Na<sub>4</sub>AgTeO<sub>6</sub> [#15] | r²SCAN | sizes of spin moments (with spin-orbit coupling, Ag) 0.41 μB | net spin moment (with spin-orbit coupling) 1.00 μB per formula unit
Ca<sub>2</sub>InSi [#11] | r²SCAN | elastic constant (C44) 38.6 GPa | elastic constant (C55) 22.5 GPa | elastic constant (C66) 36.7 GPa | elastic constant (C15) -7.7 GPa | elastic constant (C25) 0.3 GPa | elastic constant (C35) 3.2 GPa
C<sub>8</sub>H<sub>10</sub>CdK<sub>2</sub>N<sub>2</sub> [#15] | r2SCAN+rVV10 | electrons per atom (filled shells, N 2p) 4.4 | band centre from the valence band top (filled shells, N 2p) -3.83 eV | electrons per atom (filled shells, H 1s) 0.5 | band centre from the valence band top (filled shells, H 1s) -6.29 eV
Er<sub>5</sub>CoSb<sub>2</sub> [#62] | r2SCAN+rVV10 | electrons per atom (filled shells, Sb 5p) 3.8 | band centre from the Fermi level (filled shells, Sb 5p) -3.22 eV